Computed values

compound & system & functional & remark & result \\
\hline
gas-phase reaction Ti(NiPr2)(OMe)3 → TiH(OMe)3 + iPrN=CMe2 & - & ωB97M-V//PBE0-D3(BJ) & not checked against measurements & Δ‡H at 298 K (one step) 167.6 kJ/mol; single-step Gibbs free energy barrier at 298 K and 1 bar 175 kJ/mol; single-step Gibbs free energy barrier at 500 K and 1 bar 177 kJ/mol; single-step Gibbs free energy barrier at 700 K and 1 bar 178 kJ/mol \\
gas-phase reaction PH2(tBu) + H2O → PH2(OH) + isobutane & - & PBE0-D3(BJ) & not checked against measurements; the barrier from the reactants' complex may be much higher & enthalpy of activation at 298 K (one step, relative to separated reactants) 284.5 kJ/mol; single-step activation entropy from isolated reactants at T = 298 K, p = 1 bar -145 J/(mol K) \\
gas-phase reaction Al(N(CH3)2)(C2H5)2 → AlH(C2H5)2 + CH3NCH2 & - & RPBE//PBE0-D3(BJ) & the same calculation in ωB97M-V missed its lab check on main-group barriers; the saddle lies below the separated products & one-step enthalpy of activation, 298 K 139.1 kJ/mol \\
gas-phase reaction In(NEtMe)3 → InH(NEtMe)2 + MeN=CHMe & - & CCSD(T)//PBE0-D3(BJ) & not checked against measurements & Δ‡H at 298 K (one step) 138.8 kJ/mol \\
gas-phase reaction Ti(NEtMe)4 + NH3 → Ti(NH2)(NEtMe)3 + HNEtMe & - & r2SCAN-D4//PBE0-D3(BJ) & not checked against measurements; the barrier from the reactants' complex may be much higher & enthalpy of activation at 298 K (one step, relative to separated reactants) 42.6 kJ/mol \\
the gas-phase reaction W(OMe)6 + NH3 → W(NH2)(OMe)5 + MeOH & - & ωB97M-V//PBE0-D3(BJ) & not checked against measurements; the barrier from the reactants' complex may be much higher & enthalpy of activation at 298 K (one step, relative to separated reactants) 82.6 kJ/mol; Gibbs free energy of activation at 298 K and 1 bar (one step, relative to separated reactants) 139 kJ/mol; Gibbs free energy of activation at 500 K and 1 bar (one step, relative to separated reactants) 175 kJ/mol; Gibbs free energy of activation at 700 K and 1 bar (one step, relative to separated reactants) 208 kJ/mol \\
gas-phase reaction Mo(CH2CHCH2)4 → Mo(CH2CHCH2)2 + CH2CHCH2CH2CHCH2 & - & RPBE//PBE0-D3(BJ) & the same calculation in ωB97M-V missed its lab check on main-group barriers; the products need a change of spin & one-step enthalpy of activation, 298 K 117.7 kJ/mol \\
gas-phase reaction Ga(dmap) + H2O → Ga(OH) + Hdmap & dmap: 1-dimethylamino-2-propoxo & CCSD(T)//PBE0-D3(BJ) & not checked against measurements; the saddle lies below the separated products; the reactants first form a complex; the barrier from the reactants' complex may be much higher & enthalpy of activation at 298 K (one step, relative to separated reactants) -10.4 kJ/mol \\
the gas-phase ligand exchange MoCl5 + SiH2I2 → MoCl4I + SiH2ClI & - & PW6B95-D3(BJ)//ωB97X-D3(BJ) & not checked against measurements & doublet TS enthalpy relative to isolated reactants (T = 298 K) 44.2 kJ/mol \\
gas-phase reaction AsH2(OEt) → AsH + EtOH & - & PBE0-D3(BJ) & not checked against measurements; the products need a change of spin & Δ‡H at 298 K (one step) 205.5 kJ/mol; ΔS‡ (298 K, 1 bar), one step 7 J/(mol K) \\
gas-phase reaction MoOF4 + B(OH)(OSiH3)2 → MoO(OB(OSiH3)2)F3 + HF & second reactant: a molecular model of boron's hydroxyl; surface modeled: silica & r2SCAN-D4//ωB97X-D3(BJ) & not checked against measurements & 298 K activation enthalpy for the singlet channel measured from the separated-reactant asymptote 21.9 kJ/mol \\
the gas-phase silylation SiH(CH3)3 + Si2H6 → CH3Si(CH3)2SiH3 + SiH4 & - & PW6B95-D3(BJ)//ωB97X-D3(BJ) & not checked against measurements & 298 K activation enthalpy for the singlet channel measured from the separated-reactant asymptote 248.3 kJ/mol \\
gas-phase reaction B(OMe)3 → BH(OMe)2 + HCHO & - & ωB97M(2)//PBE0-D3(BJ) & not checked against measurements & Δ‡H at 298 K (one step) 314.2 kJ/mol \\
gas-phase reaction VOCl3 + HF → VOFCl2 + HCl & - & r2SCAN-D4//PBE0-D3(BJ) & not checked against measurements; the barrier from the reactants' complex may be much higher & enthalpy of activation at 298 K (one step, relative to separated reactants) 29.8 kJ/mol \\
the gas-phase ligand exchange SiH(CH3)3 + SiH2Cl2 → SiCl(CH3)3 + SiH3Cl & - & r2SCAN-D4//ωB97X-D3(BJ) & not checked against measurements & 298 K activation enthalpy for the singlet channel measured from the separated-reactant asymptote 135.0 kJ/mol \\
the gas-phase reaction CH3CH(CH3)NCHCH3 → CH3CHCH2 + CH3CHNH & - & optB88-vdW//PBE0-D3(BJ) & the same calculation in ωB97M-V missed its lab check on main-group barriers & one-step enthalpy of activation, 298 K 238.8 kJ/mol \\
gas-phase reaction GeBr4 + HF → GeFBr3 + HBr & - & CCSD(T)//PBE0-D3(BJ) & not checked against measurements; the barrier from the reactants' complex may be much higher & enthalpy of activation at 298 K (one step, relative to separated reactants) 131.9 kJ/mol \\
vapor-phase conversion of MoO2Cl2 and Al(CH3)3 into MoO2(CH3)Cl and Al(CH3)2Cl by exchange of ligands & - & PBE0-D3(BJ)//ωB97X-D3(BJ) & not checked against measurements & 298 K activation enthalpy for the singlet channel measured from the separated-reactant asymptote -39.7 kJ/mol \\
gas-phase reaction PH2(OiPr) → PH3 + Me2CO & - & ωB97M-V//PBE0-D3(BJ) & not checked against measurements & Δ‡H at 298 K (one step) 305.6 kJ/mol; single-step Gibbs free energy barrier at 298 K and 1 bar 307 kJ/mol; single-step Gibbs free energy barrier at 500 K and 1 bar 308 kJ/mol; single-step Gibbs free energy barrier at 700 K and 1 bar 308 kJ/mol \\
the gas-phase reaction GaMe2(NEtMe) → GaMe2(NHMe) + C2H4 & - & PBE0-D3(BJ) & not checked against measurements & Δ‡H at 298 K (one step) 276.2 kJ/mol; ΔS‡ (298 K, 1 bar), one step 2 J/(mol K) \\
gas-phase reaction AlCl2(OEt) → AlHCl2 + MeCHO & - & ωB97M-V//PBE0-D3(BJ) & not checked against measurements; the saddle lies below the separated products & Δ‡H at 298 K (one step) 142.1 kJ/mol; single-step Gibbs free energy barrier at 298 K and 1 bar 145 kJ/mol; single-step Gibbs free energy barrier at 500 K and 1 bar 146 kJ/mol; single-step Gibbs free energy barrier at 700 K and 1 bar 147 kJ/mol \\
gas-phase reaction In(acac)3 + NH3 → In(NH2)(acac)2 + Hacac & acac: acetylacetonato & r2SCAN-D4//ωB97M-V & not checked against measurements; the saddle lies below the separated products; the barrier from the reactants' complex may be much higher & enthalpy of activation at 298 K (one step, relative to separated reactants) 77.4 kJ/mol \\
the gas-phase reaction GaMe2(O2CH) → GaHMe2 + CO2 & - & r2SCAN-D4//PBE0-D3(BJ) & not checked against measurements & Δ‡H at 298 K (one step) 133.1 kJ/mol \\
gas-phase reaction MoCl5 + Si(OH)2(OSiH3)2 → Mo(OSi(OH)(OSiH3)2)Cl4 + HCl & second reactant: a molecular model of a geminal silanol; surface modeled: silica & PBE0-D3(BJ)//ωB97X-D3(BJ) & not checked against measurements & doublet TS enthalpy relative to isolated reactants (T = 298 K) -10.7 kJ/mol \\
the gas-phase reaction HfCl3(NiPr2) → HfCl3(NHiPr) + propene & - & PBE0-D3(BJ) & not checked against measurements & Δ‡H at 298 K (one step) 272.4 kJ/mol; ΔS‡ (298 K, 1 bar), one step 18 J/(mol K) \\
the gas-phase reaction Si(CH3)3(N(C(CH3)(NCH3))(CH3)) → Si(CH2)(CH3)(N(C(CH3)(NCH3))(CH3)) + CH4 & - & r2SCAN-D4//PBE0-D3(BJ) & the same calculation in ωB97M-V missed its lab check on main-group barriers & one-step enthalpy of activation, 298 K 304.6 kJ/mol \\
gas-phase reaction Ta(NtBu)(NMe2)3 + NH3 → Ta(NtBu)(NH2)(NMe2)2 + HNMe2 & - & r2SCAN-D4//PBE0-D3(BJ) & not checked against measurements; the barrier from the reactants' complex may be much higher & enthalpy of activation at 298 K (one step, relative to separated reactants) 23.3 kJ/mol \\
gas-phase abstraction Si(CH3)3(N(CH3)2) + OH → Si(CH2)(CH3)2(N(CH3)2) + H2O & - & ωB97M-V//ωB97X-D3(BJ) & this method missed its lab check on activation energies & doublet TS enthalpy relative to isolated reactants (T = 298 K) -7.3 kJ/mol \\
gas-phase reaction MoO2Br2 + cyclo[OSiH2OSiH2] → MoO2(OSiH2OSiH2Br)Br & second reactant: a molecular model of a siloxane ring of two Si; surface modeled: silica & PBE0-D3(BJ)//ωB97X-D3(BJ) & not checked against measurements & 298 K activation enthalpy for the singlet channel measured from the separated-reactant asymptote -8.0 kJ/mol \\
gas-phase reaction Zr(OMe)4 + HF → ZrF(OMe)3 + MeOH & - & ωB97M(2)//PBE0-D3(BJ) & not checked against measurements; the reactants first form a complex; the barrier from the reactants' complex may be much higher & enthalpy of activation at 298 K (one step, relative to separated reactants) -40.4 kJ/mol \\
gas-phase reaction SiH3(NsBu2) + NH3 → SiH3(NH2) + HNsBu2 & - & ωB97M(2)//PBE0-D3(BJ) & not checked against measurements; the barrier from the reactants' complex may be much higher & enthalpy of activation at 298 K (one step, relative to separated reactants) 120.2 kJ/mol \\
gas-phase reaction MoCpEt(CO)3 + H2 → MoCpH(CO)3 + C2H6 & - & PBE0-D3(BJ) & not checked against measurements; oxidative addition wasn't searched & enthalpy of activation at 298 K (one step, relative to separated reactants) 181.6 kJ/mol; single-step activation entropy from isolated reactants at T = 298 K, p = 1 bar -101 J/(mol K) \\